Computed values

* P substituting for Al at the (101)[010] symmetric tilt grain boundary in θ-CuAl2, substituting for Al 2.0 Å from the boundary plane, one solute atom per 0.92 nm²: DFT-r2SCAN (remark: not checked against measurements; a lower structure of the clean boundary exists; the solute relaxes over 1 Å off that site) bulk-to-segregation-site energy difference for the solute, substitutional in bulk CuAl$_{2}$ as reference (negative = exothermic segregation) 0.31 eV